Q: What does DFT-LDA give for the (010) surface of Mg3Cu5 (space group Amm2) (17.9 Å film) (remark: doubtful: it includes the strain energy of another functional's geometry)?
A: The E_surf is 1.73 J m⁻².

Q: What does DFT-LDA give for Te on the I site in hexagonal NbSbI (space group #187) (12.5% Te)?
A: The electronic density of states near the Fermi level (within about 0.4 eV) is 0.604 states/eV per atom.

Task: estimate the DFT (PBEsol) result for the trigonal SrCd2PSb(11-20) surface (space group #156) (6.8 Å film).
Answer: E_surf 0.60 J m⁻²

Q: What does BLYP give for trigonal Al2GaB3N3P3 (space group #157) (remark: doubtful: it includes the strain energy of another functional's geometry)?
A: The enthalpy of formation is -0.66 eV atom⁻¹.

Task: estimate the PBE+D3(BJ) result for monoclinic molybdenum rhenium selenide (MoReSe4) (space group #8).
Answer: calculated energy gap 0.00 eV

Q: What does AM05 give for a thin (001)-oriented layer of Fe2Ni3 intermetallic (about 13 Å thick ({110} on the underlying cubic axes))?
A: The electron work function is 4.12 eV.

Task: estimate the PET-OMat-S (machine-learned potential) result for the neutral Nb vacancy (site 4 of 4) in monoclinic tantalum niobium phosphide (TaNb2P3) (space group #8) (36-atom cell, from the pure elements).
Answer: ΔE_f 3.65 eV

Task: estimate the DFT (PBEsol) result for the rutile magnesium fluoride(001) surface (space group #136) (4.6 Å film).
Answer: E_surf 1.12 J m⁻²

Q: What does DFT (PBE) give for the (11-20) surface plane of hexagonal scandium tantalum niobium nitride (Sc2TaNbN4) (space group #187) (4.6 Å film)?
A: The E_surf is 2.72 J m⁻².

Q: What does HSEsol give for rhombohedral tantalum niobium nitride (Ta2NbN3) (space group #155)?
A: The calculated energy gap between occupied and unoccupied states is 0.000 eV.

Q: What does DFT-LDA give for CdMnTe2 (space group P-3m1)?
A: The cell parameter a is 4.060 Å, the c-axis length is 6.691 Å, the density ρ is 7.346 g/cm^3, the average nearest-neighbour interatomic distance is 2.831 Å and the minimum distance between any two atoms is 2.779 Å.

Task: estimate the HSE06@PBE result for the (100) surface of CsO3Cl (space group Pmn21) (6.6 Å film).
Answer: electron affinity (EA) 0.88 eV

Q: What does PET-OMAD-S (machine-learned potential) give for the (110) surface plane of triclinic Li9Al4 intermetallic (space group #2) (4.3 Å film)?
A: The E_surf is 0.80 J m⁻².

Q: What does DFT (PBEsol) give for the (010) surface plane of monoclinic scandium copper indium oxide (ScCu3In2O6) (space group #12) (14.8 Å film)?
A: The ionization potential (IP) is 4.39 eV.

Q: What does DFT (PBE) give for the delafossite PdCoO2(11-20) surface (8.6 Å film)?
A: The electronic density of states near the Fermi level (within about 0.2 eV) is 0.491 states/eV per atom.

Task: estimate the WC result for the (100) surface of PtCu2 (space group I4/mmm) (6.9 Å film) (remark: doubtful: it includes the strain energy of another functional's geometry).
Answer: E_surf 2.10 J m⁻²

Q: What does SevenNet-0 (machine-learned potential) give for the neutral S vacancy (site 3 of 6) in trigonal titanium tin tantalum sulfide (TiSnTaS6) (space group #156) (36-atom cell, from the pure elements) (remark: doubtful: it includes the strain energy of another functional's geometry)?
A: The ΔE_f is 2.29 eV.

Q: What does DFT (PBE) give for the (100) surface of LaLuO3 (space group Pnma) (12.0 Å film)?
A: The average nearest-neighbour interatomic distance is 2.205 Å, the film thickness (nucleus to nucleus) is 10.66 Å and the minimum distance between any two atoms is 2.071 Å.

Q: What does DFT-LDA give for the neutral Ge vacancy (site 2 of 2) in monoclinic Ge2SiN4 (space group #9) (28-atom cell, from the pure elements) (remark: doubtful: it includes the strain energy of another functional's geometry)?
A: The ΔE_f is 8.71 eV.

Q: What does revPBE give for a sheet of GeSSe (remark: doubtful)?
A: The electron affinity (EA) is 5.80 eV.

Q: What does DFT (PBE) give for a neutral H interstitial in Mg4AlNbO8 (space group I-4) (28-atom cell)?
A: The total magnetization of the cell is 0.926 Bohr magnetons.

Q: What does DFT (PBEsol) give for the (11-20) surface plane of rhombohedral hafnium platinum nickel germanide (Hf2PtNiGe2) (space group #160) (8.4 Å film)?
A: The E_surf is 2.23 J m⁻².

Task: estimate the MACE-MPA-0 (machine-learned potential) result for Na3Ta2NbO9 (space group P-3m1).
Answer: enthalpy of formation -2.72 eV atom⁻¹

Q: What does DFT (PBEsol) give for a two-dimensional (2D) nanosheet of Mg4I5Br3?
A: The electron affinity (EA) is 2.70 eV.